Simulation summary

| crystal | system | functional | remark | isotropic HFCC of ⁸⁹Y [MHz] | anisotropic ⁸⁹Y hyperfine parameter b (A∥ = a + 2b) [MHz] |
|---|---|---|---|---|---|
| cubic yttrium(III) oxide | Sb on the Y site (SbY), charge -3, spin 1/2, on the Y site with 6 O at a mean 2.28 Å, about C2 symmetry, nucleus: Y with 6 O at 2.18 to 2.37 Å, 3.29 Å from the atom with the most spin, mean of 2 alike | PBEsol on HSE06 geometries | this charge is never the stable one; the isotropic part lacks core polarization | -6.81 | -0.71 |